Simulation summary

Q: What does PBE give for In2NAs (P3m1)?
A: The lattice parameter a is 3.937 Å, the cell length c is 19.81 Å, the density is 5.967 g/cm^3, the mean nearest-neighbour distance is 2.337 Å, the shortest In–neighbor distance in the first coordination shell is 2.176 Å and the d_max from In to its first coordination shell is 2.637 Å.

Task: estimate the r2SCAN result for W2Mo5 (C2/m) (at 2.5 GPa).
Answer: lattice parameter a 9.470 Å, length of lattice vector b 4.449 Å, cell length c 5.223 Å, density 12.85 g/cm^3, mean nearest-neighbour distance 2.724 Å and shortest W–neighbor distance in the first coordination shell 2.725 Å

Q: What does r2SCAN give for ScSbO4 (I-4)?
A: The lattice parameter a is 6.054 Å, the cell length c is 8.701 Å, the density is 2.403 g/cm^3 and the mean nearest-neighbour distance is 1.876 Å.

Q: What does r2SCAN give for HfGeZrTiO8 (I-4) (+1.6% biaxial strain in the (001) plane)?
A: The lattice parameter a is 4.987 Å, the cell length c is 10.35 Å, the density is 6.687 g/cm^3, the mean nearest-neighbour distance is 1.882 Å, the shortest Ti–neighbor distance in the first coordination shell is 1.868 Å and the d_max from Ti to its first coordination shell is 1.868 Å.

Q: What does PBEsol give for α-titanium (P63/mmc) (uniaxial strain ∥ [0001]: +1.5%)?
A: The lattice parameter a is 2.888 Å, the cell length c is 4.658 Å, the density is 4.726 g/cm^3, the mean nearest-neighbour distance is 2.864 Å, the shortest Ti–neighbor distance in the first coordination shell is 2.864 Å and the d_max from Ti to its first coordination shell is 2.888 Å.
In experiments on unstrained Ti (hcp, P63/mmc), a = 2.95, c = 4.684 Å (298 K, average of several determinations). In experiments on unstrained Ti (α, hexagonal, P63/mmc), the density is 4.5 g/cm³.

Task: estimate the PBE result for ordered In0.5Ga1.5O3 (Cm) (under biaxial strain of +4.5% in the (010) plane).
Answer: lattice parameter a 13.38 Å, length of lattice vector b 3.107 Å, cell length c 6.280 Å, density 5.480 g/cm^3, mean nearest-neighbour distance 1.939 Å and shortest Ga–neighbor distance in the first coordination shell 1.867 Å

Q: What does PBEsol give for Pb3HgTaP4 (P-43m) (at 8 GPa)?
A: The lattice parameter a is 6.080 Å, the density is 8.326 g/cm^3 and the mean nearest-neighbour distance is 2.530 Å.

Q: What does PBE give for LiAg3Rh2O6 (C2/m)?
A: The lattice parameter a is 5.298 Å, the length of lattice vector b is 9.163 Å, the cell length c is 6.536 Å, the density is 6.878 g/cm^3, the mean nearest-neighbour distance is 2.040 Å and the lattice angle β of the conventional cell is 105.8 degrees.

Q: What does PBEsol give for In2NP (Pmc21) (uniaxial strain ∥ [100]: +2%)?
A: The lattice parameter a is 3.906 Å, the length of lattice vector b is 6.592 Å, the cell length c is 6.242 Å, the density is 5.674 g/cm^3, the mean nearest-neighbour distance is 2.272 Å and the shortest In–neighbor distance in the first coordination shell is 2.173 Å.

Task: estimate the r2SCAN result for HfZr2TiO8 (C222).
Answer: lattice parameter a 5.574 Å, length of lattice vector b 10.42 Å, cell length c 5.580 Å, density 5.502 g/cm^3 and mean nearest-neighbour distance 2.012 Å

Q: What does PBEsol give for ScTaH2 (Pmmm)?
A: The lattice parameter a is 3.021 Å, the length of lattice vector b is 3.024 Å, the cell length c is 4.889 Å, the density is 8.477 g/cm^3, the mean nearest-neighbour distance is 1.923 Å and the shortest Ta–neighbor distance in the first coordination shell is 1.901 Å.

Task: estimate the PBEsol result for TiNbCSi (R3m).
Answer: lattice parameter a 3.049 Å, cell length c 19.84 Å, density 5.641 g/cm^3 and mean nearest-neighbour distance 2.270 Å